At the DFT-PBEsol level, the (0 1 0) surface of Hf2N5NbZr2 [Imm2, orthorhombic] (6.8 Å film) shows a γ_surf of 1.61 J/m².